MACE-MPA-0 (machine-learned potential) predicts that orthorhombic Ir₂PdPtO₈ (Immm) (remark: doubtful: the cell and its end members may not have kept one structure) has an E_mix (ref. IrPdO₄ and IrPtO₄, both Cmmm) of 0.228 meV per atom.